{"formula": "Ag2SnTe3", "sg": "Fdd2", "case": "(010) surface, 20.3 Å film", "xc": "r2SCAN", "IP [eV]": 5.07}